Computed values

Within G₀W₀@r2SCAN + r2SCAN relaxation energies, a Cu interstitial defect in anatase (O2Ti) (remark: a lower state may be missing; less sure for a partly filled d or f shell; the host's gap is unsure; a doubtful quasiparticle; not converged with the cell's size; not checked against measurements) is found to have a transition level above valence band (+2/+1) of 2.96 eV.

Se-site C in free-standing 1T-ZrSe2 single layer was studied in r2SCAN+rVV10 (remark: depends on the cell's size; one charge is never the lowest in HSE06 (negative U); such values missed their lab check), where its transition level above valence band (0/-1) equals 0.17 eV, its transition level below conduction band (0/-1) equals 0.67 eV and its transition level relative to the vacuum level (0/-1) equals -5.82 eV.